Simulation summary

According to HSE06+D3(BJ), a sheet of tetradymite-type Sb2SeTe2 (layer count 1) has an electron affinity of 4.1 eV. According to LDA, Te incorporated on the Se sublattice (Te_Se) in palladium diselenide (PdSe2) (Pa-3, #205) (1 in every 16 substituted) has a density of states within about 0.4 eV of the Fermi level of 0.565 states/eV per atom. According to AM05, the (100) surface of Ti2CSi (P2_1/m, #11) (14.0 Å thick) has a calculated band gap of 0.0 eV. At the MACE-MPA-0 (machine-learned potential) level, MoFeSi2 (P2_1, #4) shows a shear modulus (Hill average) of 89.35 GPa, a Young's modulus (Hill average) of 228.4 GPa, a Poisson's ratio (Hill average) of 0.278, a longitudinal speed of sound in a polycrystal of 6.617 km/s, a transverse speed of sound in a polycrystal of 3.668 km/s and an elastic Debye temperature of 517.4 K.